DFT results

orthorhombic GeSe(100)/NaCl-type TmN(100) interface; r2SCAN+rVV10; W_sep: 0.801 J m⁻²; shortest film–substrate distance: 1.92 angstrom; interface dipole: 1.23 eV
film of palmierite-type Sr₃V₂O₈(01-12) on tetragonal MgH₂(100); r2SCAN+rVV10 with HSE06 band edges; valence-band offset (film minus the substrate): -1.12 eV; conduction-band offset (film minus the substrate): -0.765 eV
hexagonal Zr₅Al₃C(10-10)/cubic ZnGa₂O₄(110) interface; r2SCAN+rVV10; shortest film–substrate distance: 1.97 angstrom; interface dipole: 0.301 eV
bct In(001)/CsCl-type HoRh(110) interface, fit 2; r2SCAN+rVV10; W_sep: 2.17 J m⁻²; shortest film–substrate distance: 2.64 angstrom; work function difference (film minus the substrate): 0.294 eV